{"compound": "PtCu2Zn8", "space_group": "Imm2, orthorhombic", "method": "r2SCAN", "unscreened Drude plasma energy [eV]": 6.52, "minimum unscreened plasma energy over polarizations [eV]": 5.52, "first (lowest) plasmon energy [eV]": 13.19, "Q_LSP (−ε′/ε″) at 633 nm": 0.45, "solar absorptance αs (opaque) [%]": 26, "luminous transmittance of a 10 nm thick film [%]": 21}
{"compound": "KRhVS3", "space_group": "P21/m", "method": "r2SCAN", "m*_DOS (electrons) [mₑ]": 7.3, "effective density of states for electrons at T = 300 K [cm⁻³]": 4.9e+20, "energy separation to the next conduction band of the same spin [eV]": 0.00, "valence-band hole effective mass [mₑ]": 2.4, "mh* (DOS) [mₑ]": 2.9, "valence-band effective DOS at 300 K [cm⁻³]": 1.2e+20}
{"compound": "DySI", "space_group": "Pmmn, orthorhombic", "method": "r2SCAN+rVV10", "mean atomic volume [Å³/atom]": 34}
{"compound": "IrPt2Cu", "space_group": "R-3m, rhombohedral", "method": "r2SCAN", "L* value": 88, "CIELAB a* (+ red, − green)": 1, "CIELAB b* (+ yellow, − blue)": 1, "chroma (C*ab)": 2}